Calculated properties

1. Gd2Si2O7 (C2/m, #12), +1.5% biaxial strain in the (100) plane: r²SCAN+SOC max. atomic spin moment ms 6.732 μ_B, largest orbital moment magnitude on any atom 0.004 μ_B